Simulation summary

[r²SCAN] K7TaAs4 [Pmn21, #31], point defect V_As^× (6-fold site), 24-atom supercell, referenced to the pure elements: formation enthalpy = 3.67 eV
[r²SCAN] FePt2Ni6 [C2/m, #12], (001) slab, d_slab = 7.2 Å: DOS near E_F (about ±0.2 eV) = 0.923 states/eV per atom, degree of spin polarisation around E_F = -70.35 %, largest on-site spin moment = 3.196 μB
[r²SCAN] Pb3SnSe4 [P4/mmm, #123], (110) slab, d_slab = 9.1 Å (remark: doubtful): specific surface energy = 0.23 J m⁻²
[r²SCAN] CaP2N4 [Cc, #9], point defect V_Ca^×, 28-atom supercell, referenced to the pure elements: formation enthalpy = 7.91 eV
[HISS] Ni2SiO4 [Fd-3m], Ag substituting for Ni, 1 in 8: computed energy gap between occupied and unoccupied states = 2.350 eV, net magnetic moment of the simulation cell (spin only) = 15 μB, largest on-site spin moment = 1.773 μB
[LDA] A15 Mo3Ge [Pm-3n], Li substituting for Mo, 1 in 24 (remark: doubtful: it includes the strain energy of another functional's geometry): substitutional energy = 0.75 eV
[LDA] V3Se4 [P63/m], (0001) surface, 8.3 Å film (remark: doubtful: it includes the strain energy of another functional's geometry): specific surface energy = 1.58 J m⁻²
[r²SCAN] YMnAu4 [P4/mmm], (110) surface, 10.0 Å film: specific surface energy = 0.92 J m⁻²
[r²SCAN] Mo4SSe4Te3 [Cm, #8], point defect Mo_Te^× (site 1 of 3), 24-atom supercell, referenced to the pure elements (remark: doubtful: it includes the strain energy of another functional's geometry): formation enthalpy = 3.92 eV
[r2SCAN+rVV10] 1T-ZrTe2, point defect Hf_Zr, sublattice concentration 1/9: DOS near E_F (about ±0.4 eV) = 0.246 states/eV per atom
[GGA-PBEsol] La2PdAu3Ge4 [P4mm, #99]: DOS near E_F (about ±0.4 eV) = 0.386 states/eV per atom
[r²SCAN] Ti3Cu3S8 [R-3m, #166], point defect Ti_Cu^× (4-fold site), supercell size: 28 atoms: DOS near E_F (about ±0.4 eV) = 0.455 states/eV per atom
[r²SCAN] TiCu7Al5 [C2, #5], point defect V_Al^× (next to 6 Al, 7 Cu and 1 Ti), 26-atom supercell, referenced to the pure elements: formation enthalpy = 2.18 eV
[r²SCAN] SrSi2 [R-3m, #166], point defect Ba_Sr, sublattice concentration 1/8 (remark: doubtful: it includes the strain energy of another functional's geometry): substitutional energy = 0.20 eV
[HSE] CaMgTaN3 [P21/m], (100) surface, 11.5 Å film: computed minimum vertical band gap = 1.262 eV
[r²SCAN] Mn2ZnC, thin film exposing the (11-20) face, about 8 Å thick, orientation given in the ordered crystal's axes, with copper in place of the outermost manganese: DOS near E_F (about ±0.2 eV) = 0.357 states/eV per atom, degree of spin polarisation around E_F = 3.73 %, largest on-site spin moment = 2.406 μB
[r2SCAN+rVV10] HfMo2O8 [P-3m1], sheet, 1 layer: average electron effective mass = 0.71 mₑ
[r²SCAN] CaCu2Ge [P63/mmc, #194]: length of lattice vector a = 4.150 Å, unit cell dimension c = 9.868 Å
[EAM (force field)] Pt7Ag6 [R-3m]: volume per atom = 16.1 A^3/atom
[r²SCAN] Cu7Sn [Fm-3m, #225], point defect Bi_Sn, sublattice concentration 1/4: length of lattice vector a = 7.455 Å, average distance from the impurity site to the 12 nearest atoms = 2.679 Å, ΔV/V (per-atom volumes) = 1.381 %
[PBEsol+DMFT] Ca2CoNi3As4 [C222, #21]: largest paramagnetic-state d-shell local moment at long times = 0.633 μB, largest instantaneous d-electron local moment = 1.513 μB
[EAM (force field)] Mg2ZrTi [P4mm, #99] (remark: doubtful: it relaxed to a cell whose proportions differ from the given one's by over 8%): lowest zone-centre optic mode frequency (negative when imaginary) = 118.4 cm-1
[r2SCAN+SOC] HfTaGe [I4/mmm, #139], point defect Zr_Hf, with 25% zirconium: DOS near E_F (about ±0.4 eV) = 0.445 states/eV per atom
[GGA-PBEsol] CaPtAuAl2 [P4/nmm], neutral Al interstitial, 30-atom cell: DOS near E_F (about ±0.4 eV) = 0.439 states/eV per atom